Task: estimate the SevenNet-l3i5 (machine-learned potential) result for MnSc2SiN4 [P-6m2] (remark: doubtful: it relaxed to a cell whose proportions differ from the given one's by over 8%).
Answer: lowest optical phonon at the zone centre (negative if imaginary) 68.28 cm⁻¹